Computed values

the gas-phase dissociative electron attachment e⁻ + SiMe(NHMe) → SiMe + NHMe⁻ by CCSD(T)//ωB97X-D3(BJ) (remark: not checked against measurements) => thermodynamic threshold energy at 0 K 3.88 eV
In₂O₃ (Ia-3) at a substitutional Zr doping level of 1.9×10²¹/cm³ (6.25% of In positions), periodic supercell, dopant charge state q = 0, site next to 6 O, undoped r2SCAN cell parameters, site point group 2, SOC not included by HSE06 on r²SCAN geometries (remark: not checked against measurements; another form is close in energy, and other methods may prefer it) => valence-band shift ΔEv relative to the undoped crystal, aligned at the host cores -0.106 eV, Bloch spectral weight of the VB edge 90 %, zirconium character of the valence band edge 0.2 %, EC(doped) − EC(undoped) with the host cores aligned -0.054 eV, Bloch character retained by the conduction band edge 95 %, Zr contribution to the conduction band minimum 1.1 %
(0001) surface of ruthenium carrying 1.0 O per nm² on the terrace, etch step *RuO + *O → RuO2(g) (the Ru is an adatom, and takes O from the terrace), surface unit cell of 1.01 nm² by RPBE//r²SCAN+rVV10 (remark: not checked against measurements; a structure isn't fully relaxed; its electronic state is in doubt; the open-shell product is less sure) => reaction energy to the separated products 3.74 eV, desorption energy of the product molecule 3.36 eV, energy to desorb the gaseous product from its lowest-energy adsorbed form found 3.46 eV
Ge (germanium) [Fd3̄m], relaxed [100] tensile loading at a fixed hydrostatic pressure of −2 GPa, stress and strain measured from equilibrium at that pressure by r²SCAN => strain enthalpy at 15% tensile strain 149.0 meV per atom, strain enthalpy at 17.5% tensile strain 196.2 meV per atom, strain enthalpy at 20% tensile strain 247.0 meV per atom, strain enthalpy at 22.5% tensile strain 300.8 meV per atom, strain enthalpy at 25% tensile strain 356.7 meV per atom, strain enthalpy at 27.5% tensile strain 413.6 meV per atom
fcc gold, migration of the B interstitial, path: the lowest for long-range travel by GGA-PBEsol (remark: this method missed its lab check) => activation volume for migration (positive when the barrier increases with pressure) 3.0 Å³, dE_m/dε for in-plane biaxial strain, (111) plane (ε > 0 in tension, min. over orientations) -135 meV/%, dE_m/dε for in-plane biaxial strain, (111) plane (ε > 0 in tension, max. over orientations) 18 meV/%, strain derivative of the migration barrier for uniaxial stress along [100] (tensile strain positive) -2 meV/%
benzotriazole adsorbed on bare RuAl(110), molecularly adsorbed at 1.00 per nm² by rev-vdW-DF2 => shortest bond from adsorbate C to surface Ru 2.19 Å
Si-O bond breaking by H2O in the water-solvated Si(OH)₃-OSiH₃ cluster model of SiO₂, in neat water with 2 additional explicit waters, associative route by LC-ωPBE-D3(BJ)/SMD//B3LYP-D4 (remark: this method missed its lab check) => largest free energy barrier at 25 °C measured from the reactants or any preceding minimum 93.8 kJ mol⁻¹, log₁₀(k_TST/s⁻¹) per bond (pure H₂O, 25 °C) -3.6
Ba- and W-codoped o-ZrO₂ (Pca2₁), Ba at 6.25% and W at 6.25% of the cation sublattice, fully relaxed (zero stress), one Zr₂₈Ba₂W₂O₆₄ SQS realization, single ferroelectric domain, Voigt axes 1 ∥ long lattice vector and 3 ∥ P counted from fluorite by GGA-PBEsol (remark: not checked against measurements) => elastic stiffness coefficient c44 (Voigt notation) 64 GPa, elastic stiffness coefficient c55 (Voigt notation) 54 GPa, elastic stiffness coefficient c66 (Voigt notation) 84 GPa
loss of one H atom from adsorbed CH₃C to the Co/Si-terminated CoSi(100) surface, leaving CH₂C* and H* by RPBE//rev-vdW-DF2 => barrier height from the adsorbed reactant to the transition state 0.84 eV
GaN [P63mc], Al on Ga's site at the threading screw (c-type) dislocation, Burgers vector [0001], line along [0001], lowest core structure found, one defect per 10.4 Å of line by r²SCAN (remark: this method missed its lab check in Si) => binding energy to the dislocation in charge state 0 (positive = attractive) 0.08 eV
additional Cl atom in a-MoN, averaged over cells, 50% occupancy of the most stable site in equilibrium with ideal Cl₂ gas by RPBE on rescaled r²SCAN geometries (remark: not checked against measurements; a site's energy may be too low, if the glass itself settled; a most stable site has a host atom moved to another place, and a lower one may have been missed; the glass itself settled at a site, which makes this unsure; a learned potential made the glass) => log₁₀(p/bar) of the gas at 25 °C 6.2, log₁₀(p/bar) of the gas at 100 °C 6.8, log₁₀(p/bar) of the gas at 400 °C 7.8
gas-phase reaction W(NtBu)2(NMe2)2 + NH3 → W(NtBu)2(NH2)(NMe2) + HNMe2 by transition-state theory on r²SCAN-D4//PBE0-D3(BJ) (remark: not checked against measurements; the barrier from the reactants' complex may be much higher) => common logarithm of the pseudo-unimolecular rate constant in s⁻¹ at 200 °C with the co-reactant at 100 Pa -3.3, common logarithm of the pseudo-unimolecular rate constant in s⁻¹ at 300 °C with the co-reactant at 100 Pa -2.4, common logarithm of the pseudo-unimolecular rate constant in s⁻¹ at 400 °C with the co-reactant at 100 Pa -1.8
van der Waals heterostructure of monolayer SnS₂ on polar monolayer Ga₂S₃ (α-In₂Se₃ structure), (1×1) on (1×1), polar sheet strained to be commensurate, its out-of-plane polarisation away from the SnS₂ stacked on its six-fold coordinated side by HSE06 on r²SCAN+rVV10 geometries (remark: not checked against measurements) => valence band maximum at 0.28 of the way from Γ to M relative to the upper vacuum level -7.411 eV, wavefunction weight on layer 1 from the bottom at the valence band edge Ev 3 %, wavefunction weight on layer 2 from the bottom at the valence band edge Ev 97 %, EC(Γ) − E_vac,top -5.001 eV, layer 1 character of the conduction-band minimum (bottom layer = 1) 98 %, layer 2 character of the conduction-band minimum (bottom layer = 1) 2 %
TiO₂:Ce (rutile, 2 Ce_Ti in 8 f.u.), single quasi-random cell, stress σ = 0, SG P1, a ≤ b (ideal rutile axes) by GGA-PBEsol (remark: not checked against measurements; the rutile cell is partly reconstructed; the cell is polar, so this may be a frozen ferroelectric's response; undoped rutile TiO2 comes out much too soft; includes local shifts around the defects) => ionic polarisation (point-charge model, formal valences) 6.2 μC/cm²
AlIr [Pm3̄m], (110) APB, displacement vector 1/2[11̄1], after lateral sliding from the ideal structure, 2% in-plane biaxial tensile strain by PBEsol on r²SCAN geometries (remark: the same calculation in r2SCAN missed its lab check) => planar fault energy 589 mJ/m²
H on O's site in a stack of amorphous Al₂O₃ between Mo(110) electrodes, in amorphous Al₂O₃, 8.8 Å from the outermost electrode layer at interface 1, site with 3 Al nearest neighbours, areal density 8.9×10¹³ cm⁻² by r²SCAN (remark: one site in one model; the defect moves or rebonds away from this site; includes a wider rearrangement of the stack; a lone defect's would differ; not checked against measurements) => E_f at the electrode's EF (H₂ and O₂ molecule references) 4.40 eV